{"formula": "Zr2Ni7", "sg": "C2/m", "xc": "DFT-r2SCAN", "imaginary part of the dielectric constant due to interband transitions at 3 eV": 18, "imaginary part of the dielectric constant due to interband transitions at 5 eV": 9.4}
{"formula": "V4W3Mo4", "sg": "C2/m", "xc": "DFT-r2SCAN", "imaginary part of the dielectric constant due to interband transitions at 3 eV": 21, "imaginary part of the dielectric constant due to interband transitions at 5 eV": 19}
{"formula": "Y5RuAg2", "sg": "Pbam", "xc": "DFT-r2SCAN", "imaginary part of the dielectric constant due to interband transitions at 0.5 eV": 73, "imaginary part of the dielectric constant due to interband transitions at 0.75 eV": 40, "imaginary part of the dielectric constant due to interband transitions at 1 eV": 28, "imaginary part of the dielectric constant due to interband transitions at 1.25 eV": 24, "imaginary part of the dielectric constant due to interband transitions at 1.5 eV": 19, "imaginary part of the dielectric constant due to interband transitions at 2 eV": 15}
{"formula": "UCo4B4", "sg": "P42/nmc", "xc": "DFT-r2SCAN", "imaginary part of the dielectric constant due to interband transitions at 0.5 eV": 46, "imaginary part of the dielectric constant due to interband transitions at 0.75 eV": 37, "imaginary part of the dielectric constant due to interband transitions at 1 eV": 36, "imaginary part of the dielectric constant due to interband transitions at 1.25 eV": 30, "imaginary part of the dielectric constant due to interband transitions at 1.5 eV": 28, "imaginary part of the dielectric constant due to interband transitions at 2 eV": 28}
{"formula": "YbNiIn2", "sg": "Cmcm", "xc": "DFT-r2SCAN", "imaginary part of the dielectric constant due to interband transitions at 3 eV": 14, "imaginary part of the dielectric constant due to interband transitions at 5 eV": 6.4}
{"formula": "Zr2CuGa2", "sg": "C2/m", "xc": "DFT-r2SCAN", "imaginary part of the dielectric constant due to interband transitions at 3 eV": 11, "imaginary part of the dielectric constant due to interband transitions at 5 eV": 10}
{"formula": "Sc4Ni2PdAu", "sg": "R-3m", "xc": "DFT-r2SCAN", "imaginary part of the dielectric constant due to interband transitions at 3 eV": 8.7, "imaginary part of the dielectric constant due to interband transitions at 5 eV": 11}
{"formula": "Ti2TaV2B6", "sg": "Cmmm", "xc": "DFT-r2SCAN", "imaginary part of the dielectric constant due to interband transitions at 3 eV": 18, "imaginary part of the dielectric constant due to interband transitions at 5 eV": 10}
{"formula": "RuIBr2", "sg": "Amm2", "xc": "r2SCAN+rVV10", "imaginary part of the dielectric constant due to interband transitions at 3 eV": 4.9, "imaginary part of the dielectric constant due to interband transitions at 5 eV": 3.7}
{"formula": "PuBrCl", "sg": "P3m1", "xc": "r2SCAN+rVV10", "imaginary part of the dielectric constant due to interband transitions at 0.5 eV": 13, "imaginary part of the dielectric constant due to interband transitions at 0.75 eV": 31, "imaginary part of the dielectric constant due to interband transitions at 1 eV": 8.9, "imaginary part of the dielectric constant due to interband transitions at 1.25 eV": 5.4, "imaginary part of the dielectric constant due to interband transitions at 1.5 eV": 3.9, "imaginary part of the dielectric constant due to interband transitions at 2 eV": 1.7}
{"formula": "La2PdGa8", "sg": "P4/mmm", "xc": "DFT-r2SCAN", "imaginary part of the dielectric constant due to interband transitions at 0.5 eV": 97, "imaginary part of the dielectric constant due to interband transitions at 0.75 eV": 54, "imaginary part of the dielectric constant due to interband transitions at 1 eV": 42, "imaginary part of the dielectric constant due to interband transitions at 1.25 eV": 40, "imaginary part of the dielectric constant due to interband transitions at 1.5 eV": 34, "imaginary part of the dielectric constant due to interband transitions at 2 eV": 30}
{"formula": "NbW3Mo8", "sg": "Cmmm", "xc": "DFT-r2SCAN", "imaginary part of the dielectric constant due to interband transitions at 3 eV": 23, "imaginary part of the dielectric constant due to interband transitions at 5 eV": 24}